DFT results

(0001) surface of LaF₃, ligand transfer F* + SiBr(CH3)3 → Br* + SiF(CH3)3, which hands Br to a top La atom (originally bonded to 9 F), cell area 1.33 nm² | r2SCAN+rVV10 | d(Br–La) of the new bond in the product: 3.22 Å